Simulation summary

r2SCAN+rVV10 run on Tl2LuYO4 (P3m1) finished: formation energy = -2.7 eV/atom
r2SCAN+rVV10 run on argyrodite-type Na6PS5I finished: calculated band gap = 2.5 eV
DFT-PBE run on Sn2Cs2O3 (R-3m, No. 166) finished: density = 4.72 g/cm³, energy above competing phases = 25 meV/atom, cohesive energy = 3.85 eV/atom [lab value: Sn2Cs2O3 (orthorhombic, Pnma): density 4.84 g/cm³]
DFT-PBE run on Hf3Cu4O8 (R-3m, No. 166) finished: formation energy = -2.1 eV/atom
DFT-PBE run on Ga3Ir3VTi2 (P6_3/mmc, No. 194) finished: bulk modulus = 186 GPa
DFT (r2SCAN) run on AuLa2 (P-62m, No. 189) finished: magnetic moment = 0.0 μB/atom
DFT (r2SCAN) run on Ni2AgRbF6 (R32, No. 155) finished: largest atomic moment = 1.69 μB, magnetisation = 0.00 T, lead of parallel spins over the best other order = -99 meV per magnetic atom
DFT (r2SCAN) run on TiCr3S6 (Cmc2_1, No. 36) finished: calculated least direct gap = 0.48 eV
hybrid DFT (HSE06) run on K2TcOF4 (P4/mmm) finished: largest atomic moment = 1.54 μB, magnetisation = 0.00 T, lead of parallel spins over the best other order = -315 meV per magnetic atom
r2SCAN+U run on Co4CuO5 (C2/m, No. 12) finished: magnetic moment = 0.0 μB/atom
r2SCAN+rVV10 run on HgB2S4 (P2_1/c, No. 14) finished: magnetic moment = 0.0 μB/atom
DFT (r2SCAN) run on Tl3La5 (I4/mcm, No. 140) finished: volume = 33 Å³/atom
r2SCAN+rVV10 run on Cs2PtPo2 (Cmc21) finished: formation energy = -0.8 eV/atom
an optimally tuned hybrid (PBE-based, with a spin-orbit correction) run on InTeF7 (P2_1, No. 4) finished: calculated excess of the least direct gap over the band gap, by the optimally tuned hybrid = 0.00 eV
DFT-PBE run on NiAs-type TiSb finished: magnetic moment = 0.0 μB/atom
DFT (r2SCAN) run on Au2Cs2Sb (P-3m1, No. 164) finished: formation energy = -0.5 eV/atom